At the hybrid DFT (HSE06) level, a Cr interstitial defect (Cr(i)) in AlSb (aluminium antimonide) (remark: the guest may have taken a host atom's site) shows a distance from the Cr atom to its nearest neighbour, Al (charge -1) of 2.56 Å.